Simulation summary

LiTl$_{2}$AcCl$_{6}$ (P2$_{1}$/c, no. 14) by r2SCAN+rVV10 -> calculated lowest direct bandgap 4.60 eV, calculated fundamental gap including spin–orbit effects 4.25 eV
Na$_{2}$CdPaSe$_{4}$ (P2/m, no. 10) by HSE06 -> calculated lowest direct bandgap 2.10 eV
K$_{3}$IF$_{8}$ (I4/mmm, no. 139) by HSE06 -> calculated lowest direct bandgap 5.62 eV, calculated fundamental gap including spin–orbit effects 4.92 eV, calculated smallest same-k valence-to-conduction gap with SOC 5.07 eV
SrCo$_{2}$O$_{4}$ (Pmmn, no. 59) by HSE06 -> calculated lowest direct bandgap 4.10 eV, calculated fundamental gap including spin–orbit effects 4.02 eV
Ba2Ag2US5 (C2/m) by HSE06 -> calculated lowest direct bandgap 2.23 eV
K$_{3}$Yb(SO$_{4}$)$_{3}$ (Cc, no. 9) by HSE06 -> calculated lowest direct bandgap 4.37 eV
K2Mn(PO4)2 (P-3) by HSE06 -> calculated lowest direct bandgap 3.65 eV
Na3SbO(PO4)2 (P212121) by HSE06 -> calculated lowest direct bandgap 4.86 eV, calculated fundamental gap including spin–orbit effects 4.82 eV, calculated smallest same-k valence-to-conduction gap with SOC 4.86 eV
Fe$_{5}$O$_{4}$F$_{8}$ (Cmmm, no. 65) by HSE06 -> calculated lowest direct bandgap 2.57 eV
RbBiCo$_{2}$Cl$_{8}$ (R$\bar{3}$, no. 148) by r2SCAN+U+rVV10 -> calculated lowest direct bandgap 3.09 eV, calculated fundamental gap including spin–orbit effects 2.51 eV
ordered Rb$_{0.5}$Na$_{0.5}$MgSb (P4mm, no. 99) by HSE06 -> calculated lowest direct bandgap 1.54 eV, calculated fundamental gap including spin–orbit effects 1.31 eV, calculated smallest same-k valence-to-conduction gap with SOC 1.34 eV
Li2NiCl5 (Cmcm) by HSE06 -> calculated lowest direct bandgap 1.25 eV
AgSeH (Ama2, no. 40) by HSE06 -> calculated lowest direct bandgap 1.30 eV, calculated fundamental gap including spin–orbit effects 1.29 eV
AgCoScF$_{6}$ (P$\bar{3}$1c, no. 163) by r2SCAN+U -> calculated lowest direct bandgap 3.33 eV
SiTe$_{2}$ (P2$_{1}$/c, no. 14) by HSE06 -> calculated lowest direct bandgap 1.40 eV, calculated fundamental gap including spin–orbit effects 1.24 eV, calculated smallest same-k valence-to-conduction gap with SOC 1.24 eV
C2H6O2N4 (P21/c) by r2SCAN+rVV10 -> calculated lowest direct bandgap 3.33 eV